First-principles data

When the point defect Se_Te in ordered Mg₀.₇₅Cd₀.₂₅Te in P-43m (atomically ordered alloy, growth limit most favourable to defect formation, selenium and tellurium chemical potentials of -0.98 and -0.09 eV, respectively, measured from the elements) is calculated with r2SCAN+rVV10 with HSE06 band edges (remark: not checked against measurements), the formation energy with Fermi level at valence band top (charge +2) is 1.17 eV, the formation energy with Fermi level at valence band top (charge 0) is 0.27 eV and the formation energy with Fermi level in mid gap is 0.27 eV.

When the point defect Ga_P in zinc-blende GaP (charge 0, spin 1, about C3v symmetry, nucleus: Ga with 4 Ga at 2.35 to 2.50 Å, part of the defect and with the most spin) is calculated with r2SCAN on HSE06 geometries (remark: the ground state is unsure; the isotropic part lacks core polarization; in a test radical the isotropic part was over 25% off the all-electron value), the isotropic ⁶⁹Ga hyperfine coupling a is -127 MHz and the axial ⁶⁹Ga hyperfine coupling b (A∥ = a + 2b) is -45.6 MHz.